First-principles data

SiCO glass without hydrogen (carbon content 9 at.%, represented by Si42C10O64), one NO molecule, at the critical doorway of a single cell, a ring made of 7 Si and 7 O, centred 2.29 Å from the nearest atom in the unperturbed glass structure, O–O closest approach of 2.50 Å by PBE0-D3(BJ) on r2SCAN+rVV10 geometries (remark: not checked against measurements; the glass is a bond-switching model; the search can miss sites where the gas takes an electron or reacts; the barrier is only a lower bound for its path) => percolation barrier for permeation through the glass, measured from the free gas 0.55 eV, diffusion activation energy E_D (maximum along the most favourable pathway through the glass, measured from the most stable site) 0.88 eV